Computed values

1. SbBr3 (antimony tribromide) (Cmcm): r2SCAN+rVV10 enthalpy of formation -0.58 eV per atom; vs experiment: SbBr3 (phase not stated): formation enthalpy -264 kJ/mol